DFT results

Task: estimate the HSE06 (relaxed in HSE06) result for Cl_O in a-InGaZnO4 (cooling rate 3 K/ps) (O site, original bond lengths 1.99 Å (Zn), 2.03 Å (In), 2.05 Å (In)) (remark: a learned potential made the glass; not checked against measurements; one site in one model).
Answer: reaction energy for filling the oxygen vacancy with ½Cl2 (charge state 0 → +1, Fermi level at the CBM, negative if favorable) -1.41 eV and reaction energy for filling the oxygen vacancy with ½Cl2 (charge state +2 → +1, Fermi level at the CBM, negative if favorable) -2.34 eV